DFT results

r²SCAN+rVV10 on rev-vdW-DF2 geometries gives an ordered monolayer of the carboxylic acid C12H25NO2 (R-COOH → RCOO* + H*, R = 11-aminoundecyl, H* on a surface anion) on bare GaN(10-10) (2.43 molecules per nm², 2 per cell) (remark: this kind of calculation missed its lab check; such changes were mostly too negative) a Φ_coated − Φ_uncoated (step in E_vac at zero band bending) of -1.23 eV.
r²SCAN+rVV10 on rev-vdW-DF2 geometries gives an ordered monolayer of the thiol C6HF5S (R-SH → RS* + H*, R = pentafluorophenyl, H* on a surface anion) on pristine (110) surface of rutile TiO₂ (coverage 2.09 molecules nm⁻², 2 per surface cell) (remark: this kind of calculation missed its lab check; sensitive to the slab's thickness; such changes were mostly too negative) a Φ_coated − Φ_uncoated (step in E_vac at zero band bending) of 0.05 eV.
rev-vdW-DF2 predicts that an ordered monolayer of the phosphonic acid C18H39O3P (R-PO(OH)2 → RPO3H* + H*, R = octadecyl, H* on a surface anion) on adsorbate-free AlN(101̄0) (coverage 3.24 molecules nm⁻², 1 per surface cell) (remark: this kind of calculation missed its lab check; such changes were mostly too negative; protons moved, so the layer isn't quite the equation's product) has a Φ_coated − Φ_uncoated (step in E_vac at zero band bending) of 0.69 eV.
rev-vdW-DF2 gives an ordered monolayer of the thiol C10H5F17S (R-SH → RS* + H*, R = 1H,1H,2H,2H-perfluorodecyl, H* on a surface anion) on bare MgO(100) (3.79 molecules per nm², 2 per cell) (remark: this kind of calculation missed its lab check; such changes were mostly too negative; protons moved, so the layer isn't quite the equation's product) a Φ_coated − Φ_uncoated (step in E_vac at zero band bending) of 2.07 eV.
r²SCAN+rVV10 on rev-vdW-DF2 geometries predicts that an ordered monolayer of the phosphonic acid C8H19O3P (R-PO(OH)2 → RPO3H* + ½ H2, R = octyl) on pristine Pt(111) (coverage 4.28 molecules nm⁻², 2 per surface cell) (remark: this kind of calculation missed its lab check; such changes were mostly too negative; includes a rearrangement of the surface) has an overlayer-induced change in work function ΔW of -2.18 eV.
optB88-vdW on rev-vdW-DF2 geometries gives an ordered monolayer of the phosphonic acid C6H2F5O3P (R-PO(OH)2 → RPO3H* + H*, R = pentafluorophenyl, H* on a surface anion) on clean α-Al₂O₃(0001) surface (coverage 2.56 molecules nm⁻², 1 per surface cell) (remark: this kind of calculation missed its lab check; such changes were mostly too negative; protons moved, so the layer isn't quite the equation's product; includes a rearrangement of the surface) a Φ_coated − Φ_uncoated (step in E_vac at zero band bending) of 1.17 eV.
r²SCAN+rVV10 on rev-vdW-DF2 geometries predicts that an ordered monolayer of the amine C6H7N (R-NH2 → RNH2*, R = phenyl) on bare tetragonal SrTiO3(001), SrO-ended (coverage 4.95 molecules nm⁻², 3 per surface cell) (remark: this kind of calculation missed its lab check; such changes were mostly too negative; protons moved, so the layer isn't quite the equation's product) has a Φ_coated − Φ_uncoated (step in E_vac at zero band bending) of 1.74 eV.
BEEF-vdW on rev-vdW-DF2 geometries gives an ordered monolayer of the phosphonic acid C11H26NO3P (R-PO(OH)2 → RPO3H* + ½ H2, R = 11-aminoundecyl) on pristine Au(111) (coverage 4.58 molecules nm⁻², 1 per surface cell) (remark: this kind of calculation missed its lab check; such changes were mostly too negative; without the herringbone reconstruction) an overlayer-induced change in work function ΔW of -0.87 eV.
rev-vdW-DF2 gives an ordered monolayer of the alcohol C4H10O (R-OH → RO* + ½ H2, R = butyl) on pristine Ni(111) (coverage 5.5 molecules nm⁻², 2 per surface cell) (remark: this kind of calculation missed its lab check; such changes were mostly too negative) an overlayer-induced change in work function ΔW of -2.22 eV.
r²SCAN+rVV10 on rev-vdW-DF2 geometries predicts that an ordered monolayer of the amine C10H6F17N (R-NH2 → RNH2*, R = 1H,1H,2H,2H-perfluorodecyl) on pristine (110) surface of rutile SnO₂ (coverage 2.33 molecules nm⁻², 1 per surface cell) (remark: this kind of calculation missed its lab check; sensitive to the slab's thickness; such changes were mostly too negative) has a Φ_coated − Φ_uncoated (step in E_vac at zero band bending) of -1.46 eV.
rev-vdW-DF2 predicts that an ordered monolayer of the carboxylic acid C5H10O2 (R-COOH → RCOO* + ½ H2, R = butyl) on adsorbate-free ZrN(100) (coverage 4.77 molecules nm⁻², 1 per surface cell) (remark: this kind of calculation missed its lab check; such changes were mostly too negative) has an overlayer-induced change in work function ΔW of 0.13 eV.
rev-vdW-DF2 predicts that an ordered monolayer of the sulfonic acid C4H10O3S (R-SO3H → RSO3* + ½ H2, R = butyl) on pristine Ta(110) (coverage 4.35 molecules nm⁻², 1 per surface cell) (remark: this kind of calculation missed its lab check; such changes were mostly too negative; its size may be too small, as electrons can leak through the layer) has an overlayer-induced change in work function ΔW of -3.45 eV.
BEEF-vdW on rev-vdW-DF2 geometries gives an ordered monolayer of the amine C18H39N (R-NH2 → RNH2*, R = octadecyl) on adsorbate-free RuO₂(110) (coverage 2.55 molecules nm⁻², 1 per surface cell) (remark: this kind of calculation missed its lab check; r2SCAN+rVV10's magnetism here may be an artefact; such changes were mostly too negative; without spin, though the layer may be magnetic) an overlayer-induced change in work function ΔW of -1.75 eV.
r²SCAN+rVV10 on rev-vdW-DF2 geometries gives an ordered monolayer of the sulfonic acid C18H38O3S (R-SO3H → RSO3* + ½ H2, R = octadecyl) on bare NiAl(110) (3.46 molecules per nm², 2 per cell) (remark: this kind of calculation missed its lab check; such changes were mostly too negative) an overlayer-induced change in work function ΔW of -0.73 eV.
rev-vdW-DF2 gives an ordered monolayer of the phosphonic acid C11H26NO3P (R-PO(OH)2 → RPO3H* + H*, R = 11-aminoundecyl, H* on a surface anion) on bare wurtzite ZnO(10-10) (3.98 molecules per nm², 2 per cell) (remark: this kind of calculation missed its lab check; such changes were mostly too negative; a proton has passed between the heads, so the equation gives their average form) a Φ_coated − Φ_uncoated (step in E_vac at zero band bending) of -0.87 eV.
optB88-vdW on rev-vdW-DF2 geometries gives an ordered monolayer of the alkyne C8H6 (R-C≡CH → RCC* + ½ H2, R = phenyl) on bare Rh(111) (4.02 molecules per nm², 2 per cell) (remark: this kind of calculation missed its lab check; such changes were mostly too negative; noisy by about 0.05 eV) an overlayer-induced change in work function ΔW of -1.43 eV.